DFT results

- tetragonal CeThPt$_{2}$Sn$_{2}$ (space group P-4m2): r2SCAN magnetization M 0.00 Bohr magnetons per atom
- hexagonal SrNi$_{2}$Si (space group P6$_{3}$/mmc): r2SCAN magnetization M 0.00 Bohr magnetons per atom
- orthorhombic LiAuTe (space group Cmcm): HSE06 magnetization M 0.00 Bohr magnetons per atom
- orthorhombic Sn$_{2}$SICl (space group Pnma): r2SCAN magnetization M 0.00 Bohr magnetons per atom
- TmRh₄B₄ (space group P4₂/nmc): r2SCAN (remark: 4f moments left out) magnetization M 0.00 Bohr magnetons per atom
- ReTc5Sn2As12 (space group P-42m): r2SCAN+rVV10 magnetization M 0.00 Bohr magnetons per atom
- tetragonal Zr$_{2}$Ir (space group I4/mcm): LDA magnetization M 0.00 Bohr magnetons per atom
- orthorhombic IrBeB (space group Pmn2$_{1}$): r2SCAN magnetization M 0.00 Bohr magnetons per atom
- L12 Pd$_{3}$Au: PBEsol magnetization M 0.00 Bohr magnetons per atom
- LiTiO(BO3) (space group P3c1): r2SCAN magnetization M 0.00 Bohr magnetons per atom
- rhombohedral K$_{4}$ZnBi$_{2}$ (space group R-3m): r2SCAN+rVV10 magnetization M 0.00 Bohr magnetons per atom
- tetragonal calcium magnesium silicide (space group P4/nmm): r2SCAN magnetization M 0.00 Bohr magnetons per atom
- LiLaBe4C4 (space group P4/mmm): r2SCAN magnetization M 0.00 Bohr magnetons per atom
- rhombohedral NaNbO$_{2}$ (space group R3m): HSE06 magnetization M 0.00 Bohr magnetons per atom
- orthorhombic Ca$_{3}$PdO$_{4}$ (space group Cmmm): r2SCAN+rVV10 magnetization M 0.00 Bohr magnetons per atom
- orthorhombic RbCuTiTe$_{3}$ (space group C222$_{1}$): r2SCAN magnetization M 0.00 Bohr magnetons per atom